Task: estimate the rev-vdW-DF2 result for a bilayer of PtSSe (Se-Pt-S from the bottom) on PtSSe (S-Pt-Se from the bottom) in AbC AbC stacking (bottom-up stacking notation, uppercase anions) (remark: not checked against measurements).
Answer: absolute VBM position (referenced to the vacuum above) -6.097 eV and conduction band edge with respect to the vacuum level above the slab -5.298 eV

Task: estimate the r²SCAN molecular dynamics result for one impact of a neutral 15 eV Ar atom on (2×1)-O phase on Mo(110), with half a monolayer of O in threefold hollow sites (perpendicular impact 0.1 Å from the topmost atom (O), trajectory 0.10 Å from O at +1.1 Å relative to the top and 1.65 Å from Mo at the top, substrate T = 0 K, depth referenced to the highest host atom, negative values above it) (remark: one trajectory, not a mean).
Answer: kinetic energy of the projectile at t = 1.3 fs 15.02 eV, kinetic energy of the projectile at t = 8.9 fs 14.87 eV, kinetic energy of the projectile at t = 16.7 fs 13.37 eV, kinetic energy of the projectile at t = 25.7 fs 6.30 eV, kinetic energy of the projectile at t = 27.9 fs 4.37 eV and kinetic energy of the projectile at t = 55.3 fs 0.16 eV